Computed values

Q: What does r2SCAN+rVV10 give for perovskite CaTiO3 with 1 W for Ti and 1 Ca vacancy in 8 formula units (lowest arrangement found, stress-free, space group P1) (remark: not checked against measurements)?
A: The effective coordination number of Ti is 5.8, the largest displacement of Ti from its ideal site is 0.15 Å, the mean bond length of W is 1.909 Å, the shortest bond of W is 1.853 Å, the effective coordination number of W is 5.9 and the largest displacement of W from its ideal site is 0.09 Å.